Computed values

Task: estimate the PBEsol result for the Nb-Mo-Ru compound NbMoRu2 [P4/mmm, #123] ((100)-plane biaxial strain: +1.5%, cell clamped out of plane).
Answer: calculated bandgap energy 0.00 eV

Task: estimate the PBEsol result for D022 MoAl3.
Answer: calculated bandgap energy 0.00 eV
Measurements on MoAl3 (phase not stated) find a band gap of 0 eV (metallic, no gap).

Q: What does rev-vdW-DF2 give for Si5C7 [Amm2] (at 1 GPa) (remark: doubtful)?
A: The density of states within about 0.4 eV of the Fermi energy is 0.174 states/eV per atom.

Q: What does PBE+D3(BJ) give for V3S4Se2 [P-3m1, #164] (ε_[11-20] = +0.5%, uniaxial)?
A: The volume is 17.1 A^3/atom.

Task: estimate the MACE-MPA-0 (machine-learned potential) result for H2NbBiO6 [R-3, #148].
Answer: lowest zone-centre optic mode frequency (negative when imaginary) -1460 1/cm

Q: What does r2SCAN give for indium aluminum oxide (InAlO3) [Cm, #8]?
A: The lattice parameter a is 12.02 Å, the b is 3.092 Å, the length of lattice vector c is 6.404 Å, the ρ_calc is 5.538 g cm⁻³, the mean nearest-neighbor separation is 1.898 Å and the angle β between the conventional lattice vectors a and c is 106.9 degrees.

Task: estimate the PBEsol result for Zn6S5Se [P3m1].
Answer: formation energy -0.78 eV atom⁻¹

Task: estimate the PET-OMat-S (machine-learned potential) result for manganese iron gallium oxide (MnFeGa4O8) [F-43m, #216] (ε_[110] = -1.2%, uniaxial) (remark: not the ground state).
Answer: E_strain 0.857 meV atom⁻¹ and σ_uniaxial (tensile > 0) -1.947 GPa